Computed values

## HfZrO4 (P21), Gd on Hf's site, an ordered alloy
r²SCAN with HSE06 band edges + a polaron self-interaction correction results
remark: a charge may not be stable; the host's gap may be too narrow; the carriers probably lie mostly on the host's atoms; this method missed its lab check; 4f levels left out
transition level above valence band (0/-1): 0.78 eV
transition level below conduction band (0/-1): 4.93 eV

## tetragonal W2N of β-Mo2N type, bare (001) surface, ordered monolayer of the amine C4H11N (R-NH2 → RNH2*, R = butyl), 5.46 molecules per nm², 1 per cell
r²SCAN+rVV10 on rev-vdW-DF2 geometries results
remark: this kind of calculation missed its lab check; such changes were mostly too negative
change in work function on coating: -2.49 eV